formula	space group	method	calculated electronic band gap [eV]
CsBaRhH$_6$	F-43m, No. 216	r2SCAN	3.07